We ran r2SCAN+U on Ni<sub>3</sub>Mo<sub>2</sub>O<sub>8</sub>(SeO<sub>3</sub>) in P-1 and found that its maximum on-site magnetic moment is 1.69 μ_B, its spontaneous magnetization is 0.00 T and its energy of the lowest non-ferromagnetic order relative to the ferromagnetic state is -1 meV per magnetic atom.
We ran r2SCAN+rVV10 on EuS<sub>2</sub>O<sub>3</sub> in C2/m (remark: the magnetic order is undecided) and found that its maximum on-site magnetic moment is 6.74 μ_B, its spontaneous magnetization is 0.82 T and its energy of the lowest non-ferromagnetic order relative to the ferromagnetic state is 0.0 meV per magnetic atom.
When Cu(IO3)3 in P63 is calculated with r2SCAN+rVV10, the maximum on-site magnetic moment is 1.04 μ_B, the spontaneous magnetization is 0.13 T and the energy of the lowest non-ferromagnetic order relative to the ferromagnetic state is 3 meV per magnetic atom.
We ran DFT-r2SCAN on FeRhAl<sub>2</sub> in I4/mmm and found that its maximum on-site magnetic moment is 2.16 μ_B, its spontaneous magnetization is 0.00 T, its unsigned degree of spin polarisation at E<sub>F</sub> is 0.0 % and its energy of the lowest non-ferromagnetic order relative to the ferromagnetic state is -175.7 meV per magnetic atom.
When monoclinic CrS is calculated with DFT-r2SCAN, the maximum on-site magnetic moment is 3.31 μ_B, the spontaneous magnetization is 0.00 T and the energy of the lowest non-ferromagnetic order relative to the ferromagnetic state is -109 meV per magnetic atom. In experiments on CrS (C2/c), the ordered moment is 3.4 μB (monoclinic, for Cr, neutron diffraction).
When K<sub>2</sub>TiIrO<sub>6</sub> in Fm-3m is calculated with DFT-r2SCAN, the maximum on-site magnetic moment is 0.78 μ_B, the spontaneous magnetization is 0.00 T, the unsigned degree of spin polarisation at E<sub>F</sub> is 0.0 % and the energy of the lowest non-ferromagnetic order relative to the ferromagnetic state is -128.6 meV per magnetic atom.
We ran r2SCAN+U+rVV10 on Rb<sub>2</sub>LuMnO<sub>4</sub> in P-1 and found that its maximum on-site magnetic moment is 3.40 μ_B, its spontaneous magnetization is 0.00 T and its energy of the lowest non-ferromagnetic order relative to the ferromagnetic state is -9 meV per magnetic atom.
When NaRh<sub>4</sub>S<sub>8</sub> in R3m is calculated with DFT-r2SCAN (remark: the magnetic order is undecided), the maximum on-site magnetic moment is 0.19 μ_B, the spontaneous magnetization is 0.07 T, the unsigned degree of spin polarisation at E<sub>F</sub> is 53 % and the energy of the lowest non-ferromagnetic order relative to the ferromagnetic state is 0.0 meV per magnetic atom.